Computed values

- cubic yttrium oxide in Ia-3, Ir_Y, on the 8a site with 6 O neighbours at a mean 2.28 Å: DFT-r2SCAN (remark: the spin is unsure; this charge state isn't settled) Ir local moment for q = -3 (PAW sphere) 0.85 μ_B
- ferroelectric LiNbO3 in R3c, Ir on Li's site: DFT-r2SCAN (remark: the spin is unsure) Ir local moment for q = +6 (PAW sphere) 0.99 μ_B, Ir local moment for q = +5 (PAW sphere) 1.52 μ_B, Ir local moment for q = +4 (PAW sphere) 1.16 μ_B, Ir local moment for q = +3 (PAW sphere) 0.66 μ_B